Computed values

Task: estimate the PBEsol+DMFT result for a Sb atom occupying a Si lattice site in AlMn2Si (space group No. 123) (site fraction 1/8).
Answer: largest screened d-shell local moment in the paramagnetic phase 1.011 μ_B and largest instantaneous d-electron local moment 2.115 μ_B

Task: estimate the r²SCAN+D3(BJ) result for Al4GaInP6 (space group No. 1) (remark: doubtful: it includes the strain energy of another functional's geometry).
Answer: formation energy per atom -0.6 eV per atom

Task: estimate the DFT (PBEsol) result for Mg4RhAg3 (space group P4/mmm).
Answer: N(E) within ~0.4 eV of EF 0.303 states/eV per atom

Q: What does r2SCAN meta-GGA give for a Sn atom occupying a Si lattice site in IrMnCrSi (space group No. 216) (site fraction 1/8)?
A: The lattice parameter along the a axis is 6.086 Å, the ⟨d⟩ from the doped site to its 8 NNs is 2.736 Å and the change in cell volume per atom is 2.066 %.

Q: What does r2SCAN meta-GGA give for low-cristobalite AlPO4(110) surface (space group No. 20) (5.1 Å thick)?
A: The ionisation energy is 8.8 eV.

Task: estimate the sX-LDA result for Ga2Al2TeSe5 (space group P1) (remark: doubtful: it includes the strain energy of another functional's geometry).
Answer: mixing enthalpy with respect to Cc GaAlTe3 and Cc GaAlSe3 11.17 meV/atom

Q: What does HSE12s give for Al2Cu3CoHf2 (space group No. 156)?
A: The N(E) within ~0.4 eV of EF is 0.407 states/eV per atom.

Q: What does PET-OMAD-S (machine-learned potential) give for NbRbKBr2I4 (space group No. 5)?
A: The bulk modulus K is 12 GPa.

Q: What does r²SCAN+SOC give for Au3V(101) surface (space group No. 129) (9.1 Å thick)?
A: The N(E) within ~0.2 eV of EF is 0.564 states/eV per atom.

Task: estimate the r2SCAN meta-GGA result for Ir3Fe2(10-11) surface (space group No. 166) (9.2 Å thick).
Answer: mean nearest-neighbour (NN) spacing 2.538 Å, slab thickness d between the centres of the outermost atoms 8.431 Å and minimum nearest-neighbour distance 2.470 Å

Task: estimate the r2SCAN meta-GGA result for a neutral Ni vacancy defect in NiRb4O4 (space group No. 12) (pure-element reservoirs, 36-atom supercell) (remark: doubtful: it includes the strain energy of another functional's geometry).
Answer: energy of formation 5.8 eV

Task: estimate the r²SCAN+D3(BJ) result for MoWSSe3 (space group No. 26).
Answer: calculated lowest direct bandgap 1.457 eV

Task: estimate the HSE06 hybrid DFT result for the (001) surface of Ti3Ni (space group Cmcm) (4.1 Å film).
Answer: WF 3.9 eV

Task: estimate the TASK result for a neutral Li vacancy defect in RhLiRb2H6 (space group No. 164) (60 atoms per supercell).
Answer: calculated maximum gap around the Fermi energy 3.557 eV and calculated ε(lowest unoccupied) − ε(highest occupied) 0.462 eV

Q: What does DFT (PBEsol) give for a Mn atom occupying a vanadium lattice site (site 2 of 3) in IrV7 (space group No. 139) (site fraction 1/28)?
A: The N(E) within ~0.4 eV of EF is 0.881 states/eV per atom.

Q: What does PET-OMat-S (machine-learned potential) give for Sc5Pt4Sn (space group P4/mmm) (remark: without LO-TO splitting)?
A: The highest phonon wavenumber at q = 0 (without LO–TO splitting) is 267 cm⁻¹.